Within r2SCAN, ZnCd3Sn4As6Sb2 in P1 is found to have a volume of 29 Å³/atom. Within r2SCAN, Fr2PdBr6 in Fm-3m is found to have a volume of 36 Å³/atom. SnTe5 in Cmcm was studied in rev-vdW-DF2, where its volume equals 34 Å³/atom. Li2CdSiTe2Se2 in C2 was studied in r2SCAN, where its volume equals 27 Å³/atom.